α-cristobalite SiO2(101) with 4.9 single Si-OH groups per nm², reaction O-Fe(acac)2* + H2O → O-Fe(OH)(acac)* + Hacac (co-reactant's ligand exchange; following O-H* + Fe(acac)3 → O-Fe(acac)2* + Hacac; the grafted Fe is bonded to one O of the surface), slab model with a 1.63 nm² lateral cell by transition-state theory on RPBE//r2SCAN+rVV10 (remark: r2SCAN+rVV10 missed its lab check on barriers; a higher saddle may lie on the way; a lower path may exist) -> log10 r (r in s⁻¹ per free site), from the gas phase at 1 Torr and 100 °C -1.2, log10 r (r in s⁻¹ per free site), from the gas phase at 1 Torr and 200 °C -0.7, log10 r (r in s⁻¹ per free site), from the gas phase at 1 Torr and 300 °C -0.4, log10 r (r in s⁻¹ per free site), from the gas phase at 1 Torr and 400 °C -0.1, log10 k_ads→TS (k in s⁻¹) at 100 °C 6.3, log10 k_ads→TS (k in s⁻¹) at 200 °C 7.6
amorphous In-Ga-Zn oxide (In:Ga:Zn = 2:1:2), O atom (neighbours Ga at 1.89 Å (which has 5 O), Zn at 2.07 Å (3 O), Zn at 2.07 Å (4 O), Zn at 2.12 Å (5 O), Zn at 2.32 Å (4 O); 3.16 Å from the defect) at an O vacancy (charge 0; the missing O was bonded to 1 Ga and 3 Zn; nearest metals Zn at 1.2 Å, Ga at 1.9 Å, Zn at 2.3 Å, Zn at 2.6 Å and Zn at 3.6 Å) by LAK ΔSCF on r2SCAN geometries (remark: not checked against measurements; a learned potential made the glass) -> O 1s binding energy relative to the average for oxygen in the defect-free film 0.00 eV
C (space group Fd-3m), I on C's site, charge +2, 1 unpaired electron, no free-carrier scattering, 1e20 defects/cm³ by HSE06 (partly with r2SCAN force constants) + T-matrix and Boltzmann transport (remark: the same calculation in r2SCAN missed its lab check on dopants that give free carriers; leaves out scattering by the defect's spin or reorientation; from a small supercell, whose images affect the defect strongly) -> relative lowering of the 300 K lattice thermal conductivity 87 %, increase in thermal resistivity at room temperature 2.5 m K/kW
bare Ru(0001) surface, surface Ru atom (bonded to 9 Ru, and to Cl and W of the adsorbate; 0.1 Å above the adsorbate-free surface's top heavy atom; one of 2 alike) beside reacted WCl6 (split into Cl4W (on Ru) and 2 × Cl (on Ru)), adsorbate coverage of 0.99 per nm² by RPBE ΔSCF on r2SCAN+rVV10 geometries (remark: its lab check passed, but had no case like this; other products may be lower) -> E_B(Ru 3d5/2) (E_F = 0, calibrated to one experimental line) 279.75 eV, ruthenium 3d5/2 core-electron binding energy shift (ΔCEBE) from the same level in the substrate -0.25 eV
AlH(CH3) on Al/Co-terminated CoAl(110) in the presence of preadsorbed CO (6.6 × 10¹⁴ cm⁻²), slab area 0.91 × 10⁻¹⁴ cm² per cell by optB88-vdW//rev-vdW-DF2 (remark: the same calculation in rev-vdW-DF2 missed its lab check on clean surfaces) -> formation energy relative to Al(s) and CH4(g) -1.09 eV, ΔΔE_ads vs. clean surface (positive = weaker binding) 0.49 eV
MgAl2O4 spinel, oxygen-site selenium by HSE06 -> d_NN(Se–Al) at q = 0 2.30 Å, magnitude of the Se displacement from its lattice site for defect charge 0 0.45 Å
hydrogen-terminated germanium (110) with one Ge-H bond per top-layer atom, etch step (*Ge)(*GeH)2GeH + H2(g) → (*GeH)2GeH2 + *GeH (H2 breaking the Ge-Ge back bond), simulation box with 1.36 nm² in-plane area by r2SCAN+rVV10 (remark: this method missed its lab check on barriers) -> ΔE‡ relative to the adsorbed reactants 2.57 eV, transition-state energy relative to the separated reactants 2.54 eV, reverse barrier 1.93 eV
adsorbate-free GaAs(110), etch step *AsH2 + *AsH → *As + AsH3(g) (AsH3 forming from AsH2 and a neighbouring AsH; once the site has reacted with 3 HF), simulation box with 1.35 nm² in-plane area by r2SCAN+rVV10 (remark: the product's form varies between like surfaces; the reference surface relaxed to a lower form) -> Δμ_⊥ per cell (outward positive, post-step minus pre-step surface, any gas product gone) -0.58 e Å
single zirconium adatom on a bare InP(110) surface by HSE06//r2SCAN+rVV10 (remark: the same calculation in r2SCAN+rVV10 missed its lab check on barriers; the adatom is metastable, as it's lower once it enters or rearranges the surface; it may sink or react before it hops; it lies within the top layers, so is no ordinary adatom) -> minimum activation energy for surface diffusion by hopping 1.504 eV
P in-diffusion at Si/Ti-terminated Ti5Si3(0001), 2.1 × 10¹⁴ P atoms/cm², migration from the most favorable site no deeper than 2.15 Å to the most favorable one 2.15–4.3 Å deep by rev-vdW-DF2 + harmonic transition-state theory (remark: not checked against measurements) -> base-10 logarithm of the rate constant in s⁻¹ at 200 °C -23.3, base-10 logarithm of the rate constant in s⁻¹ at 300 °C -17.0, base-10 logarithm of the rate constant in s⁻¹ at 400 °C -12.5
non-crystalline In-Ga oxide of metal composition In:Ga = 1:5, O atom (bonded to 1 In and 3 Ga; to 1 In and 2 Ga without the defect; 2.97 Å from the defect) at interstitial H (charge -1; as a hydroxyl; nearest metals Ga at 2.3 Å, Ga at 2.5 Å, Ga at 2.6 Å, Ga at 2.7 Å and Ga at 2.9 Å) by r2SCAN (remark: not checked against measurements; a learned potential made the glass; metals trap two of the electrons, and in HSE06 such forms are almost never as stable as charge +1; includes a lasting rearrangement of the glass; without the cell's charged background, about 0.2 eV higher per unit of positive charge; with the core hole its sign may differ) -> initial-state O 1s core-level binding energy shift relative to the O average in the defect-free film 0.23 eV, O 1s binding energy shift in the initial-state approximation, relative to the same atom without the defect 0.23 eV
amorphous Ta2O5, reaction Ta-O + H2S → Ta-SH + H-O of one molecule with one Ta-O bond, at one 1.84 Å bond picked for a low transition state, with the attacked Ta bonded to 6 O, and the leaving O to 2 Ta at an angle of 141° to the bond by PBE0-D3(BJ) on r2SCAN+rVV10 geometries (remark: not checked against measurements; a learned potential made the glass; other bonds change too; the search is unsure in glasses with a metal) -> E(pre-reaction complex) − E(empty glass) − E(free molecule) -0.03 eV
V_OH defect (one H inside an O vacancy) in a-In-Ga-Sn-O with In:Ga:Sn = 4:1:1, average over sites, Fermi energy at the conduction band bottom, with respect to ½O2 and ½H2 by DD-PBE0 (remark: a learned potential made the glass; not checked against measurements) -> defect formation energy E^f[X^q] for q = +1 3.08 eV
a-InGaZnO (In:Ga:Zn = 2:3:1), O atom (bonded to 2 In and 2 Ga; to 1 In and 2 Ga without the defect; 3.99 Å from the defect) at an O vacancy (charge +2; the missing O was bonded to 2 In, 1 Ga and 1 Zn; nearest metals In at 2.0 Å, Zn at 2.0 Å, In at 2.4 Å, Ga at 2.6 Å and Ga at 3.6 Å) by r2SCAN (remark: such values missed their lab check; a learned potential made the glass) -> oxygen-17 quadrupolar coupling C_Q 3.19 MHz, EFG tensor asymmetry 0.80
wurtzite CdSe, cadmium-site iridium by r2SCAN+rVV10 with HSE06 band edges (remark: such peaks were too low in GaN) -> emission maximum assuming radiative electron capture by a center of charge +1 0.53 eV
non-crystalline In-Ga oxide of metal composition In:Ga = 1:2, O atom (bonded to 1 In and 2 Ga; 2.81 Å from the defect) at interstitial H (charge -1; as a hydroxyl; nearest metals In at 2.5 Å, In at 2.5 Å, Ga at 2.5 Å, Ga at 2.6 Å and In at 2.6 Å) by r2SCAN (remark: not checked against measurements; a learned potential made the glass; metals trap two of the electrons, and in HSE06 such forms are almost never as stable as charge +1; without the cell's charged background, about 0.2 eV higher per unit of positive charge; with the core hole its sign may differ) -> initial-state O 1s core-level binding energy shift relative to the O average in the defect-free film -0.04 eV, O 1s binding energy shift in the initial-state approximation, relative to the same atom without the defect -0.10 eV
rutile SnO2, tin-site cadmium, charge 0, spin 1, about D2h symmetry, nucleus: Cd with 6 O at 2.12 to 2.15 Å, part of the defect, 2.15 Å from the atom with the most spin by PBEsol on HSE06 geometries -> Voronoi spin population of the atom 0.242 electrons
polar orthorhombic (Pca21) Hf0.5Zr0.5O2 with Sr on 3.12% of the cation sites, compensating vacancies on 1.56% of the O sites and uncompensated vacancies on 3.12% of the O sites, stress-free, one quasi-random Zr16Hf15SrO61 cell, single domain, axis 1 the long one and 3 along the polarization as counted from fluorite by r2SCAN+rVV10 (remark: not checked against measurements) -> d33 -2.5 pm/V, d31 -1.1 pm/V, d32 -2.4 pm/V, d15 0.0 pm/V, d24 8.7 pm/V, clamped-film piezoelectric coefficient d33,f along c -3.68 pm/V
gas-phase protolysis Rh(EtCp)(cod) + HI → Rh(cod)I + EtCpH, EtCpH: 1-ethylcyclopentadiene, cod: 1,5-cyclooctadiene by transition-state theory with Eckart tunneling on ωB97M-V//ωB97X-D3(BJ) (remark: this method missed its lab check on rates) -> common logarithm of the high-pressure limiting rate coefficient in cm³ molecule⁻¹ s⁻¹ at 100 °C -20.6, common logarithm of the high-pressure limiting rate coefficient in cm³ molecule⁻¹ s⁻¹ at 200 °C -19.1, common logarithm of the high-pressure limiting rate coefficient in cm³ molecule⁻¹ s⁻¹ at 300 °C -18.2, common logarithm of the high-pressure limiting rate coefficient in cm³ molecule⁻¹ s⁻¹ at 400 °C -17.5
hydrogen interstitial close to the amorphous Al2O3/amorphous SiO2 interface, on the a-Al2O3 side, 2.6 Å from interface 1, bonds: 1 O at charge +1, 2 Al at charge -1 by TASK (remark: one site in one model; includes a wider rearrangement of the stack; the H stays a proton, with its electrons on the stack's own atoms; its depth differs with its charge; the same calculation in HSE06 missed its lab check) -> effective correlation energy U (negative for negative-U behavior), charge state 0 -3.68 eV
HfC (space group Fm-3m), hafnium-site iridium, Δμ_i ≤ 0 and vacancy E_f ≥ 0 as the only bounds on the rich limits, no limits from other compounds by optB86b-vdW on r2SCAN geometries (remark: not checked against measurements) -> Ir impurity formation energy in the Hf-rich limit, referenced to bulk Ir 3.83 eV, Ir impurity formation energy in the C-rich limit, referenced to bulk Ir 2.41 eV
wurtzite ZnO(0001) with a bridging hydroxyl coverage of 5.6 OH/nm², reaction O-H* + O-Zn(OH)* → (O)2Zn* + H2O (condensation; following O-H* + ZnMe2 → O-ZnMe* + CH4 and then O-ZnMe* + H2O → O-Zn(OH)* + CH4; the grafted Zn is bonded to one O and one OH of the surface), slab model with a 1.08 nm² lateral cell by ωB97M-V//r2SCAN+rVV10 (remark: not checked against measurements; may be largely strain; the polar slab has an unscreened field) -> activation energy 1.31 eV, reverse barrier from the adsorbed products 0.02 eV, energetic span of the reaction path, desorption included (largest rise from any state to a later one) 2.08 eV
As vacancy with added F near the interface of Al2O3 on cation-terminated In0.5Ga0.5As(001), In0.5Ga0.5As side, 7.9 Å from interface 1, i.e. the upper (001) face of In0.5Ga0.5As with cation termination meeting Al2O3 by r2SCAN (remark: one site in one model; one charge is only metastable; the same calculation in HSE06 missed its lab check) -> energy of the +2/+1 transition level relative to the valence-band edge of In0.5Ga0.5As 0.33 eV, energy of the +1/0 transition level relative to the valence-band edge of In0.5Ga0.5As -0.23 eV
a-InGaZnO (In:Ga:Zn = 1:4:1), O atom (bonded to 2 Ga and 2 Zn; 3.67 Å from the defect) at an O vacancy (charge 0; the missing O was bonded to 3 Ga and 1 Zn; nearest metals Ga at 1.4 Å, Ga at 1.8 Å, Ga at 2.4 Å, Zn at 2.5 Å and Ga at 3.7 Å) by HSE06 on r2SCAN geometries (remark: such values missed their lab check; a learned potential made the glass) -> oxygen-17 quadrupolar coupling C_Q -2.29 MHz
manganese substituting for cobalt at the Σ3 (112)[1-10] symmetric tilt grain boundary in fluorite CoSi2, Γ = 1/1.04 atoms/nm² by RPBE (remark: not checked against measurements; the fracture surfaces are metastable) -> effect of solute on work of separation, per solute atom, Rice-Wang (positive = cohesion-enhancing, negative = embrittling), ground-state solute site on either fracture surface -0.69 eV
aqueous cleavage of the Ge-O bond of Ge(GeH3)3-OH (a cluster model of germanium) by acid hydrolysis with H3O⁺, extra explicit waters: 3, etchant: 1 M, mechanism: associative by LC-ωPBE-D3(BJ)/SMD//B3LYP-D4 (remark: this method missed its lab check; the vibrations don't confirm a saddle) -> free energy of the second transition state (Ge–O bond breaking and hydrogen transfer) with respect to the isolated reactants at 25 °C 31.5 kJ mol⁻¹
Si52N56H16 model of Si-rich a-SiN:H with 13% hydrogen content, reaction Si-Si + NH3 → Si-NH2 + H-Si of one molecule with one Si-Si bond, representative site, bond length 2.34 Å, first shell of attacked Si: 3 N + 1 Si, first shell of leaving Si: 2 N + 2 Si at 98°, 118°, 121° to the bond by r2SCAN+rVV10 (remark: the glass is a bond-switching model; other bonds change too; leaves out any barrier to the bond's final parting) -> ΔZPE‡ relative to the separated gas molecule and glass host -0.05 eV
In_Ta in ε-TaN(10-11) (N termination, site depth 3.3 Å) by rev-vdW-DF2 -> height h of In above the top atoms of the bare surface -3.30 Å, displacement Δr of In from its nominal lattice site 0.02 Å, distance between In and the closest N atom 2.19 Å, distance between In and the closest Ta atom 2.92 Å, Bader charge on In 0.84 e, maximum host-atom displacement 0.20 Å
bare α-Al2O3(1-102) slab, ordered monolayer of the amine C12H27N (R-NH2 → RNH2*, R = dodecyl), surface density 4.11 molecules per nm², 1 in each cell by rev-vdW-DF2 (remark: this kind of calculation missed its lab check; such tilts were far too large) -> chain tilt angle from the surface normal 46 °
β-Si3N4(0001) slab with 6.0 F atoms and 6.0 NH groups per nm², recoil ejection of SiF from the surface, kick 50° from the outward normal at a random open azimuth to the group SiF as a whole, which has 3 Si-N bonds to the surface and whose Si lies 1.28 Å below the highest atom, 1.50 nm² cell at 0 K, one trajectory after a recoil of 27.73 eV by r2SCAN molecular dynamics -> kinetic energy of the SiF centre-of-mass motion normal to the surface after 89.52 fs 1.60 eV
gaseous SbCl2, name: antimony dichloride by binary-encounter-Bethe (BEB) theory on G0W0 levels//ωB97X-D3(BJ) (remark: this method missed its lab check) -> maximum total electron ionization cross section σ_max 11.7 Å²
N diffusion along the Si-terminated 3C-SiC(111)/Ir(111) coincidence interface, domain-matched at 4:3 surface unit cells, 30° twist, SiC carrying strains of 1.9% and 1.9% by PBEsol (remark: the same calculation in r2SCAN missed its lab check; an idealized interface) -> segregation energy, E_seg, with respect to the most stable bulk site in Ir (negative for attraction) -1.74 eV